First-principles data

When a Ge dopant on a Si site in TaSi2 (space group P6222, No. 180) is calculated with RPBE (remark: not checked against measurements), the formation energy relative to that of Ge's most stable site (extreme Ta-rich limit, where a native defect costs no energy) is 0.00 eV, the formation energy relative to that of Ge's most stable site (extreme Si-rich limit, where a native defect costs no energy) is 0.00 eV and the formation energy relative to that of Ge's most stable site (chemical potentials midway between their two extremes) is 0.00 eV.

When a Pt dopant on a Ga site in wurtzite GaN (charge 0, spin 3/2, about C3v symmetry, nucleus: Ga with 4 N at 1.94 to 1.95 Å, 3.22 Å from the atom with the most spin, mean of 3 alike) is calculated with DD-PBE0 on HSE06 geometries, the quadrupole coupling eQVzz/h of ⁶⁹Ga is 4.61 MHz and the net spin on the atom (in its Voronoi cell) is 0.007 electrons.

When the ligand redistribution WOCl4(g) + Si2H6(g) → WH(O)Cl3(g) + SiH3SiH2Cl(g) is calculated with transition-state theory with Eckart tunneling on ωB97M-V//ωB97X-D3(BJ) (remark: not checked against measurements; part of the path wasn't followed, so the barrier may be higher), the log10 of the reaction probability per collision (100 °C, high-pressure limit) is -15.6, the log10 of the reaction probability per collision (200 °C, high-pressure limit) is -13.4, the log10 of the reaction probability per collision (300 °C, high-pressure limit) is -12.0 and the log10 of the reaction probability per collision (400 °C, high-pressure limit) is -10.9.

When Cu on Al's site in alpha-Al2O3 (space group R-3c) (charge +1, spin 1/2, about C1 symmetry, nucleus: O with 1 Cu at 1.86 Å and 3 Al at 1.90 to 2.05 Å, 1.86 Å from the atom with the most spin) is calculated with r2SCAN on HSE06 geometries (remark: in a test radical the isotropic part was over 25% off the all-electron value), the isotropic ¹⁷O hyperfine coupling a is -4.86 MHz and the axial ¹⁷O hyperfine coupling b (A∥ = a + 2b) is 3.91 MHz.

When the gas-phase dissociative electron attachment e⁻ + Co(OMe) → Co⁻ + OCH3 is calculated with PBE0-D3(BJ)//ωB97X-D3(BJ) (remark: not checked against measurements; a ground state's spin is unsure), the thermochemical threshold energy at 0 K is 1.92 eV.

When the etch step (*Si)SiF3 + H2O(g) → *SiH + SiF3(OH)(g) (H2O breaking the last Si-Si back bond; once the site has reacted with 2 F2) on Si(111), with one F on each top Si atom (1.15 nm² cell) is calculated with HSE06-D3(BJ)//r2SCAN+rVV10 (remark: not checked against measurements; an adsorbed atom starts beneath the surface; may include the relief of strain in an etched pit; other bonds change too), the reaction energy (from the separated reactants to the separated products) is -1.52 eV, the reaction energy (from the separated reactants to the adsorbed products, before desorption) is -1.93 eV and the desorption energy of the gaseous product is 0.41 eV.

When the bimolecular surface reaction of MoO2I2 and BH2 adsorbates to MoO2I and BH2I adsorbates on the (110) face of molybdenum is calculated with harmonic transition-state theory on rev-vdW-DF2 (remark: this method missed its lab check on barriers; no saddle, and the path may rise further; a reactant or product has no intact minimum), the log10 of the forward rate constant in s⁻¹ (200 °C, per site at unit coverages) is -3.7, the log10 of the forward rate constant in s⁻¹ (300 °C, per site at unit coverages) is -0.9 and the log10 of the forward rate constant in s⁻¹ (400 °C, per site at unit coverages) is 1.1.

When an added Ru atom in a-HfO2 (charge 0, mean over cells) is calculated with DD-PBE0 on r2SCAN geometries (remark: not checked against measurements; a learned potential made the glass; a lower path may be missing), the barrier to migrate 10 Å from its lowest site is 3.21 eV.

We ran HSE06 on polar orthorhombic (Pca21) ZrO2 with S on 3.12% of the anion sites (stress-free, Zr32O62S2 cell) (remark: not checked against measurements) and found that its lattice constant a is 5.297 Å, its lattice constant b is 5.094 Å and its lattice constant c is 5.099 Å.

When AsH3 adsorbed on α-cristobalite SiO2(101) with 4.9 single silanols per nm² (coverage 0.61 per nm², intact) is calculated with r2SCAN+rVV10 (remark: this method missed its lab check), the adsorption energy (negative if bound) is -0.29 eV.

We ran ωB97M-V//ωB97X-D3(BJ) on gaseous Ru(PH3)⁻ (doublet, anion of: (phosphine)ruthenium) (remark: a ground state's spin is unsure; spin-contaminated) and found that its electronic energy of the quartet relative to the doublet is 0.11 eV.

We ran r²SCAN on the Ti-N pair (Ti on Al's site and interstitial N) in Al (space group Fm-3m) (108-site supercell) (remark: not checked against measurements; the interaction reaches far, so further shells and periodic images may matter) and found that its binding energy (of the most stable configuration found, positive if they attract) is 0.133 eV.

When CN on W(110) (1.14 nm² cell) is calculated with r2SCAN+rVV10//rev-vdW-DF2, the mean formation energy per adsorbate (0.9 per nm², against CH4(g), NH3(g) and H2(g)) is 0.26 eV, the mean formation energy per adsorbate (1.8 per nm², against CH4(g), NH3(g) and H2(g)) is 0.21 eV, the mean formation energy per adsorbate (2.6 per nm², against CH4(g), NH3(g) and H2(g)) is 0.27 eV, the mean formation energy per adsorbate (3.5 per nm², against CH4(g), NH3(g) and H2(g)) is 0.30 eV, the mean formation energy per adsorbate (4.4 per nm², against CH4(g), NH3(g) and H2(g)) is 0.45 eV and the mean formation energy per adsorbate (5.3 per nm², against CH4(g), NH3(g) and H2(g)) is 0.55 eV.

When the gas-phase dissociative ionization e⁻ + GaHI2 → GaHI + I⁺ + 2 e⁻ is calculated with ωB97M-V//ωB97X-D3(BJ) (remark: not checked against measurements), the thermochemical threshold energy at 0 K is 13.26 eV.

When S on the Mo site at the coincidence interface between tetragonal MoSi2(110) and Ta-terminated TaN(0001) in the WC structure (substituting on the most open Mo site, one solute atom per 0.71 nm², matched at 4:9 surface cells, rotated by 0.1°, TaN strained by 2.8% and 2.5%) is calculated with r²SCAN (remark: not checked against measurements; an idealized interface, with no sites tried inside the TaN; the solute relaxes over 1 Å off that site), the segregation energy from a substitutional site in bulk MoSi2 (negative if bound) is -3.50 eV.

We ran LAK on r2SCAN geometries on an In atom (neighbours O at 2.02, 2.03, 2.08 and 2.12 Å; nearest metal Zn at 3.18 Å; 5.23 Å from the defect) at an O vacancy (charge +1; the missing O was bonded to 2 In and 1 Ga; nearest metals Ga at 1.8 Å, In at 2.0 Å, In at 2.5 Å, Ga at 3.5 Å and In at 3.5 Å) in InGaZnO4 (amorphous, quench rate = 270 K/ps) (remark: a learned potential made the glass; this form is never the stable one in HSE06) and found that its net s spin on the atom (in its PAW sphere) is 0.002 electrons, its net p spin on the atom (in its PAW sphere) is 0.002 electrons and its net d spin on the atom (in its PAW sphere) is 0.001 electrons.